Computed values

## SiH$_2$OC(CH$_3$)(CHC(CH$_3$)(O)) on Ru(10-15)
RPBE//rev-vdW-DF2 results
remark: the same calculation in rev-vdW-DF2 missed its lab check; some starts fell apart, so it may be short-lived
formation energy (against CH4(g), H2O(g), SiH4(g) and H2(g)): 4.11 eV

## Mo(CH3)F5 adsorbed on Mo(321)
RPBE//rev-vdW-DF2 results
remark: the same calculation in rev-vdW-DF2 missed its lab check; some starts fell apart, so it may be short-lived
formation energy (against Mo(s), CH4(g), HF(g) and H2(g)): -2.07 eV